compound	space group	case	method	remark	result
cubic copper	Fm-3m, cubic	Br at a vacancy trap site, Br coordinated by 12 Cu, vacancy formation energy included, Br referenced to gas-phase Br2	r2SCAN+rVV10 on rescaled r2SCAN geometries	not checked against measurements	energy of solution ΔE_sol (ZPE not included) 2.12 eV; E_sol incl. r2SCAN ZPE 2.13 eV
Pb-doped 4H-SiC (P6₃mc, 3.0×10²¹ cm⁻³, 6.25% of C sites substituted)	-	periodic array of neutral dopants, site beside 4 Si (hexagonal), at the undoped r2SCAN lattice, a competing form, moved to the site beside 4 Si (quasi-cubic), site symmetry 3m	r2SCAN meta-GGA	not checked against measurements	relative energy ΔE with respect to the lowest-energy configuration of site symmetry 3m 0.18 eV; mean bond distance between the lead atom and its first neighbours 2.363 Å; smallest interatomic separation between Pb and its nearest neighbors (NN) 2.315 Å; maximum nearest-neighbour distance of Pb 2.379 Å; deviation of the lead position from the ideal site 0.02 Å